DFT results

With TASK, we obtain for an N dangling bond (backed by two Si) near the interface of SiO2 on Si3N4 (model 2) (in the amorphous Si3N4, 5.1 Å away from interface 1) (remark: one site in one model; the glass itself may hold the carrier; the same calculation in HSE06 missed its lab check) a thermodynamic charge-state transition energy (0/-1) measured from the valence band top of amorphous Si3N4 of 0.46 eV.